HSE06 gives the (100) facet of NiAlNO in P4/nmm, #129 (film thickness 5.3 Å) an ionization potential (IP) of 4.74 eV.